Compound; Symmetry; Case; Theory; Remark; Result
GaN; -; As–Cd defect pair (As_N–Cd_Ga), charge-state-specific ground-state geometry; DD-r2SCAN; not checked against measurements; "P_min (q = +1, EF at VBM), lowest principal value of the elastic dipole tensor Pij (P > 0 for expansion) 16.1 eV; middle of the three eigenvalues of the elastic dipole P, charge state q = +1, Fermi level pinned at the VBM, P > 0 for expansion 36.7 eV; P1 in the +1 charge state for EF = Ev (elastic dipole principal values ordered P1 ≥ P2 ≥ P3, positive for dilatation of the crystal) 38.1 eV"
rutile SnO₂; -; Al–Ga defect pair (Al_Sn–Ga_Sn), charge-state-specific ground-state geometry; hybrid DFT (HSE06); "the supercell may bias an open shell's anisotropy; not checked against measurements"; "P_min (q = -1, EF at VBM), lowest principal value of the elastic dipole tensor Pij (P > 0 for expansion) -20.3 eV; middle of the three eigenvalues of the elastic dipole P, charge state q = -1, Fermi level pinned at the VBM, P > 0 for expansion -17.1 eV; P1 in the -1 charge state for EF = Ev (elastic dipole principal values ordered P1 ≥ P2 ≥ P3, positive for dilatation of the crystal) -7.7 eV"
bixbyite In2O3; Ia-3; Al on In's site next to Mo on In's site, in its lowest form at each charge; hybrid DFT (HSE06); "the supercell may bias an open shell's anisotropy; not checked against measurements"; "P_min (q = +1, EF at VBM), lowest principal value of the elastic dipole tensor Pij (P > 0 for expansion) -18.6 eV; middle of the three eigenvalues of the elastic dipole P, charge state q = +1, Fermi level pinned at the VBM, P > 0 for expansion -16.3 eV; P1 in the +1 charge state for EF = Ev (elastic dipole principal values ordered P1 ≥ P2 ≥ P3, positive for dilatation of the crystal) -14.9 eV"
β-Si₃N₄; P6₃/m, hexagonal; C–Hf defect pair (C_Si–Hf_Si), charge-state-specific ground-state geometry; DD-r2SCAN; "the supercell may bias an open shell's anisotropy; not checked against measurements"; "P_min (q = +1, EF at VBM), lowest principal value of the elastic dipole tensor Pij (P > 0 for expansion) 1.5 eV; middle of the three eigenvalues of the elastic dipole P, charge state q = +1, Fermi level pinned at the VBM, P > 0 for expansion 4.6 eV; P1 in the +1 charge state for EF = Ev (elastic dipole principal values ordered P1 ≥ P2 ≥ P3, positive for dilatation of the crystal) 27.6 eV"
Si; -; Sb-vacancy complex (Sb_Si–V_Si), charge-state-specific ground-state geometry; hybrid DFT (HSE06); the spin is unsure; "P_min (q = 0), lowest principal value of the elastic dipole tensor Pij (P > 0 for expansion) -17.7 eV; second-largest principal component of the elastic dipole tensor for charge state 0 (positive if the defect expands the lattice) -1.2 eV; largest eigenvalue of the defect force-dipole tensor at charge 0 (positive when the defect expands the lattice) 3.1 eV"
α-Al₂O₃; -; La–vacancy defect pair (La_Al–V_O), charge-state-specific ground-state geometry; DFT (r2SCAN); not checked against measurements; "P_min (q = +2, EF at VBM), lowest principal value of the elastic dipole tensor Pij (P > 0 for expansion) 13.2 eV; middle of the three eigenvalues of the elastic dipole P, charge state q = +2, Fermi level pinned at the VBM, P > 0 for expansion 18.6 eV; P1 in the +2 charge state for EF = Ev (elastic dipole principal values ordered P1 ≥ P2 ≥ P3, positive for dilatation of the crystal) 42.2 eV"
HfO₂; Pca2₁, orthorhombic; Sr–vacancy defect pair (Sr_Hf–V_O), charge-state-specific ground-state geometry; DD-r2SCAN; "the supercell may bias an open shell's anisotropy; not checked against measurements"; "P_min (q = -1, EF at VBM), lowest principal value of the elastic dipole tensor Pij (P > 0 for expansion) 10.5 eV; middle of the three eigenvalues of the elastic dipole P, charge state q = -1, Fermi level pinned at the VBM, P > 0 for expansion 14.3 eV; P1 in the -1 charge state for EF = Ev (elastic dipole principal values ordered P1 ≥ P2 ≥ P3, positive for dilatation of the crystal) 16.5 eV"
CuAu-I ordered InGaAs₂; P-4m2, tetragonal; Ir replacing Ga, atomically ordered alloy, global-minimum geometry for each charge state q; hybrid DFT (HSE06); "the spin is unsure; not checked against measurements"; "P_min (q = 0), lowest principal value of the elastic dipole tensor Pij (P > 0 for expansion) -4.8 eV; second-largest principal component of the elastic dipole tensor for charge state 0 (positive if the defect expands the lattice) 0.1 eV; largest eigenvalue of the defect force-dipole tensor at charge 0 (positive when the defect expands the lattice) 0.1 eV"